{"compound": "Cu4Au5Ga2", "space_group": "C2/m", "method": "r2SCAN meta-GGA", "average volume per atom [Å^3/atom]": 15.0}
{"compound": "Y3Ru2Ga4", "space_group": "No. 12", "method": "r2SCAN meta-GGA", "E_f [eV per atom]": -0.62}
{"compound": "Sm10Au3As8O10", "space_group": "I4/m", "method": "r2SCAN meta-GGA", "nearest-neighbour Sm–O distance [angstrom]": 2.28, "shortest As–As distance [angstrom]": 2.54, "nearest-neighbour Au–As distance [angstrom]": 2.55}
{"compound": "Ca4Ga2Sn5", "space_group": "No. 10", "method": "r2SCAN meta-GGA", "real relative permittivity (n² − k²) at 633 nm": -13, "Im(ε) at 633 nm": 19}